At the r2SCAN level, interstitial F at the metastable form of the coincidence interface of Si-terminated NiSi2(111) with N-terminated TiN(111) (preferred interstitial site, one solute in every 0.88 nm², 7:12 surface cells coincident, 10.9° twist, TiN lattice strained by -2.8% and -2.8%) (remark: not checked against measurements; an idealized interface, with no sites tried inside the TiN; the clean interface may be only metastable) shows a segregation energy relative to an interstitial site in bulk NiSi$_2$ (negative = favourable) of -2.06 eV.

At the PBEsol level, interstitial F at the Σ3 (111)[1$\bar{1}$0] STGB in fluorite NiSi$_2$ (0.88 nm² per solute atom) (remark: not checked against measurements) shows a segregation energy for the energetically preferred site, interstitial solute in bulk NiSi$_2$ as reference (negative = stable segregation) of -1.25 eV.